Simulation summary

Q: What does r²SCAN give for SrZrN$_2$ (R-3m)?
A: The frequency ω of the strongest infrared-active mode is 164 cm⁻¹, the maximum IR mode intensity is 3913 km/mol, the total infrared intensity is 8893 km/mol and the highest polar LO phonon frequency is 570 cm⁻¹.

Q: What does r²SCAN give for CdBeSe$_2$ (Cm)?
A: The frequency ω of the strongest infrared-active mode is 385 cm⁻¹, the maximum IR mode intensity is 349 km/mol, the total infrared intensity is 1492 km/mol and the highest polar LO phonon frequency is 516 cm⁻¹.

Q: What does r²SCAN give for Sr$_4$Hf$_3$O$_{10}$ (I4/mmm)?
A: The frequency ω of the strongest infrared-active mode is 597 cm⁻¹, the maximum IR mode intensity is 4878 km/mol, the total infrared intensity is 17908 km/mol and the highest polar LO phonon frequency is 754 cm⁻¹.

Task: estimate the r²SCAN result for Li2CuSb (F-43m).
Answer: frequency ω of the strongest infrared-active mode 242 cm⁻¹, maximum IR mode intensity 1200 km/mol, total infrared intensity 1349 km/mol and highest polar LO phonon frequency 362 cm⁻¹

Q: What does r²SCAN give for Sr$_4$Al$_6$O$_{12}$Te (I-43m)?
A: The frequency ω of the strongest infrared-active mode is 877 cm⁻¹, the maximum IR mode intensity is 6794 km/mol, the total infrared intensity is 13048 km/mol and the highest polar LO phonon frequency is 937 cm⁻¹.

Task: estimate the PBEsol+U result for Ho5Re2O12 (C2/m).
Answer: frequency ω of the strongest infrared-active mode 332 cm⁻¹, maximum IR mode intensity 2681 km/mol, total infrared intensity 15968 km/mol and highest polar LO phonon frequency 836 cm⁻¹

Task: estimate the r²SCAN+rVV10 and r²SCAN result for PbTe$_2$ (Pnnm).
Answer: frequency ω of the strongest infrared-active mode 70 cm⁻¹, maximum IR mode intensity 148 km/mol, total infrared intensity 508 km/mol and highest polar LO phonon frequency 106 cm⁻¹

Q: What does r²SCAN give for Ba$_2$NdAlO$_5$ (P2$_1$)?
A: The frequency ω of the strongest infrared-active mode is 222 cm⁻¹, the maximum IR mode intensity is 788 km/mol, the total infrared intensity is 6816 km/mol and the highest polar LO phonon frequency is 797 cm⁻¹.

Task: estimate the r²SCAN result for BiAlTeO$_6$ (P-31c).
Answer: frequency ω of the strongest infrared-active mode 529 cm⁻¹, maximum IR mode intensity 2530 km/mol, total infrared intensity 8752 km/mol and highest polar LO phonon frequency 756 cm⁻¹

Q: What does r²SCAN+rVV10 and PBEsol give for BaGdCuTe$_3$ (Cmcm)?
A: The frequency ω of the strongest infrared-active mode is 114 cm⁻¹, the maximum IR mode intensity is 245 km/mol, the total infrared intensity is 925 km/mol and the highest polar LO phonon frequency is 170 cm⁻¹.

Q: What does r²SCAN+rVV10 and r²SCAN give for mercuric cyanamide (HgCN$_2$) (P2$_1$/c)?
A: The frequency ω of the strongest infrared-active mode is 2101 cm⁻¹, the maximum IR mode intensity is 3255 km/mol, the total infrared intensity is 4092 km/mol and the highest polar LO phonon frequency is 2204 cm⁻¹.

Task: estimate the r²SCAN result for Mg2MoO4(SeO3) (P21).
Answer: frequency ω of the strongest infrared-active mode 844 cm⁻¹, maximum IR mode intensity 1005 km/mol, total infrared intensity 6663 km/mol and highest polar LO phonon frequency 985 cm⁻¹

Task: estimate the r²SCAN result for Cu$_2$SiSe$_3$ (Cc).
Answer: frequency ω of the strongest infrared-active mode 290 cm⁻¹, maximum IR mode intensity 384 km/mol, total infrared intensity 1225 km/mol and highest polar LO phonon frequency 445 cm⁻¹

Q: What does r²SCAN+rVV10 and r²SCAN give for MgGaAlSe4 (I-4)?
A: The frequency ω of the strongest infrared-active mode is 350 cm⁻¹, the maximum IR mode intensity is 517 km/mol, the total infrared intensity is 1986 km/mol and the highest polar LO phonon frequency is 398 cm⁻¹.

Q: What does r²SCAN give for TaRhGe (F-43m)?
A: The frequency ω of the strongest infrared-active mode is 240 cm⁻¹, the maximum IR mode intensity is 1115 km/mol, the total infrared intensity is 1236 km/mol and the highest polar LO phonon frequency is 281 cm⁻¹.

Task: estimate the r²SCAN+rVV10 and r²SCAN result for Ba$_2$ZnAs$_2$ (Ibam).
Answer: frequency ω of the strongest infrared-active mode 155 cm⁻¹, maximum IR mode intensity 355 km/mol, total infrared intensity 1378 km/mol and highest polar LO phonon frequency 200 cm⁻¹

Task: estimate the r²SCAN result for Ca$_2$CuZn$_2$P$_3$ (P6$_3$/mmc).
Answer: frequency ω of the strongest infrared-active mode 272 cm⁻¹, maximum IR mode intensity 1617 km/mol, total infrared intensity 3675 km/mol and highest polar LO phonon frequency 335 cm⁻¹

Task: estimate the r²SCAN+rVV10 and r²SCAN result for cubic rubidium hexabromostannate(IV).
Answer: frequency ω of the strongest infrared-active mode 218 cm⁻¹, maximum IR mode intensity 482 km/mol, total infrared intensity 687 km/mol and highest polar LO phonon frequency 237 cm⁻¹

Task: estimate the r²SCAN+U and HSE06 result for InGaCrF$_6$ (C2).
Answer: frequency ω of the strongest infrared-active mode 439 cm⁻¹, maximum IR mode intensity 440 km/mol, total infrared intensity 2238 km/mol and highest polar LO phonon frequency 550 cm⁻¹

Task: estimate the r²SCAN result for CaZnO$_2$ (Pna2$_1$).
Answer: frequency ω of the strongest infrared-active mode 386 cm⁻¹, maximum IR mode intensity 493 km/mol, total infrared intensity 2175 km/mol and highest polar LO phonon frequency 614 cm⁻¹

Task: estimate the r²SCAN result for Ba$_2$InO$_3$Cl (P4/nmm).
Answer: frequency ω of the strongest infrared-active mode 248 cm⁻¹, maximum IR mode intensity 1125 km/mol, total infrared intensity 3805 km/mol and highest polar LO phonon frequency 615 cm⁻¹

Q: What does r²SCAN give for BaNbSbO$_6$ (P-31c)?
A: The frequency ω of the strongest infrared-active mode is 439 cm⁻¹, the maximum IR mode intensity is 2948 km/mol, the total infrared intensity is 8135 km/mol and the highest polar LO phonon frequency is 701 cm⁻¹.

Q: What does r²SCAN give for Sr2Nb2O7 (Cmc21)?
A: The frequency ω of the strongest infrared-active mode is 168 cm⁻¹, the maximum IR mode intensity is 3242 km/mol, the total infrared intensity is 15467 km/mol and the highest polar LO phonon frequency is 867 cm⁻¹.

Task: estimate the r²SCAN and HSE06 result for copper(II) titanate (CuTiO$_3$) (P-1).
Answer: frequency ω of the strongest infrared-active mode 612 cm⁻¹, maximum IR mode intensity 1031 km/mol, total infrared intensity 6311 km/mol and highest polar LO phonon frequency 852 cm⁻¹